When cubic ordered Mg0.25Zn0.75Se (P-43m) is calculated with r2SCAN, the B/G ratio is 2.36, the longitudinal sound velocity is 4.48 km/s, the transverse acoustic velocity is 2.33 km/s, the Debye velocity is 2.61 km/s, the Debye temp. is 271 K and the κ_ph,min is 0.62 W/mK.
We ran HSE06 on triclinic Li6Pt2O7 (P-1) and found that its calculated lowest direct bandgap is 3.09 eV, its calculated electronic band gap E_g with SOC included is 2.95 eV and its calculated direct band gap with SOC is 3.05 eV.
We ran r2SCAN on monoclinic BiTa(P2O7)2 (P21/c) and found that its E_form is -2.37 eV/atom.
When Cs2UTa3O12 (R-3m) is calculated with r2SCAN, the magnetization M is 0.04 μB/atom.
We ran r2SCAN on monoclinic Hf4Nb2C3S3 (C2/c) and found that its nearest-neighbour bond length d(Nb–C) is 2.24 Å, its nearest-neighbour bond length d(Hf–C) is 2.26 Å and its nearest-neighbour bond length d(Hf–S) is 2.63 Å.
When Ca5LaTl6 (Cmmm) is calculated with r2SCAN, the nearest-neighbour bond length d(Ca–Tl) is 3.32 Å and the nearest-neighbour bond length d(La–Tl) is 3.39 Å.
When triclinic C20H16Cl2N2O4Zn2 (P-1) is calculated with r²SCAN+rVV10, the shear modulus μ is 7.2 GPa, the Young's modulus of elasticity is 19.5 GPa, the Poisson's ratio (μ) is 0.35, the ρ_calc is 1.90 g/cc, the B is 14.6 GPa and the A_U is 6.5.
When tetragonal Ba8Y4CuW3O24 (I4/mmm) is calculated with r2SCAN, the ab-plane effective electron mass is 0.51 mₑ.
When orthorhombic Ti3O5 (Cmc21) is calculated with r²SCAN+U, the magnetization M is 0.00 μB/atom.
We ran r2SCAN on PrH2 (Fm-3m) and found that its nearest-neighbour bond length d(Pr–H) is 2.41 Å.
When tetragonal Nb2CrB2 (P4/mbm) is calculated with r2SCAN, the magnetization M is 0.03 μB/atom.
When monoclinic Mg2Pd3Zn4 (C2/m) is calculated with r2SCAN, the shear modulus μ is 39.2 GPa, the Young's modulus of elasticity is 105 GPa, the Poisson's ratio (μ) is 0.34, the ρ_calc is 7.85 g/cc, the B is 111 GPa and the A_U is 2.9.
When orthorhombic AgAu2 (Cmcm) is calculated with r2SCAN, the shear modulus μ is 25.7 GPa, the Young's modulus of elasticity is 72.6 GPa, the Poisson's ratio (μ) is 0.41, the ρ_calc is 15.9 g/cc, the B is 136 GPa and the A_U is 1.0.
We ran r²SCAN+rVV10 shifted to the HSE06 gap on tetragonal ordered In0.75Al0.25Sb (I-42m) and found that its calculated absorption onset relative to the band gap is 0.09 eV, its direct-transition absorption onset at α = 10 × 10⁴ cm⁻¹ is 1.99 eV, its α_dir(589 nm) is 18 per μm and its maximum theoretical PV efficiency for a 0.5-micrometer-thick absorber (direct absorption only) is 24.7 %.
When orthorhombic Ag4SnSe4 (Cmcm) is calculated with r²SCAN+rVV10, the nearest-neighbour bond length d(Sn–Se) is 2.55 Å and the nearest-neighbour bond length d(Ag–Se) is 2.62 Å.
We ran r²SCAN+rVV10 on orthorhombic La4AsTe3 (Cmmm) and found that its mean Bader atomic volume of lanthanum is 24.4 Å^3, its mean Bader atomic volume of arsenic is 36.4 Å^3 and its mean Bader atomic volume of tellurium is 42.5 Å^3.
We ran r2SCAN on monoclinic NiAuBi3 (C2/m) and found that its real part of the dielectric constant at a wavelength of 633 nm is -4.2 and its imaginary part of the dielectric constant at a wavelength of 633 nm is 30.
When Y4Ni2Pd (I-42d) is calculated with r2SCAN, the CIELAB lightness is 79, the CIELAB red-green coordinate a* is 3, the b* is 1 and the metric chroma C*_ab is 3.
When tetragonal SrCu2Sb2O4Se2 (I4/mmm) is calculated with r²SCAN+rVV10, the real part of the dielectric constant at a wavelength of 633 nm is 2.3 and the imaginary part of the dielectric constant at a wavelength of 633 nm is 1.0.
We ran r2SCAN on orthorhombic Sc6Pd5Sn (Cmmm) and found that its real part of the dielectric constant at a wavelength of 633 nm is -3.3 and its imaginary part of the dielectric constant at a wavelength of 633 nm is 7.4.
When TaO (Pm-3m) is calculated with r2SCAN, the average QTAIM charge of Ta is 1.36 e and the average QTAIM charge of O is -1.36 e.
We ran r2SCAN on monoclinic Rh2Pt5Cu2 (C2/m) and found that its average volume per atom is 14.2 Å³/atom.
We ran r²SCAN+rVV10 on tetragonal Ca8AuAs5 (I-4) and found that its convex hull distance ΔE_hull is 0.0 meV per atom, its E_coh is 3.95 eV/atom, its ρ_calc is 4.19 g/cc and its SOC-corrected formation energy is -1.313 eV/atom.
We ran r2SCAN on cubic DyCu4In (F-43m) and found that its E_form is -0.32 eV/atom.
We ran r²SCAN+rVV10 on triclinic C6H11Cd2Cl5N2O3 (P-1) and found that its energy separation ΔE to the next valence band is 0.02 eV.
When orthorhombic Sr3Zn2Sn2 (Immm) is calculated with r2SCAN, the elastic tensor component C44 is 19.8 GPa, the elastic tensor component C55 is 22.2 GPa and the elastic tensor component C66 is 28.6 GPa.
We ran r2SCAN on Co2NiPt (I-4m2) and found that its shortest Co–Co bond length is 2.55 Å, its nearest-neighbour bond length d(Co–Ni) is 2.55 Å and its nearest-neighbour bond length d(Co–Pt) is 2.55 Å.
We ran r²SCAN shifted to the HSE06 gap on tetragonal LiCaPaF8 (I-4) and found that its n(E ⊥ c) at 589 nm is 1.54 and its refractive index at 589 nm for light polarized along c is 1.57.
We ran r2SCAN on PuZnPN (R-3m) and found that its average QTAIM charge of Pu is 1.93 e, its average QTAIM charge of Zn is 0.64 e, its average QTAIM charge of P is -1.11 e and its average QTAIM charge of N is -1.46 e.
We ran r2SCAN on hexagonal La2AuZnSi2 (P-6m2) and found that its density of states at the Fermi energy including spin-orbit interaction is 0.78 per eV per atom.
We ran r2SCAN on tetragonal LaUCd2Sb2O2 (P4mm) and found that its antimony 5p occupation number per atom is 4.2, its E_F-referenced center of mass of the occupied Sb 5p partial DOS is -3.36 eV, its oxygen 2p occupation number per atom is 4.7 and its E_F-referenced center of mass of the occupied O 2p partial DOS is -5.47 eV.
When Rb3Ac3ZrO8 (R-3m) is calculated with r²SCAN shifted to the HSE06 gap, the direct-transition absorption onset at α = 1 × 10⁴ cm⁻¹ is 4.48 eV, the calculated absorption onset relative to the band gap is 0.46 eV, the direct-transition absorption onset at α = 10 × 10⁴ cm⁻¹ is 5.26 eV, the α_dir(589 nm) is 0.00 per μm and the maximum theoretical PV efficiency for a 0.5-micrometer-thick absorber (direct absorption only) is 0.0 %.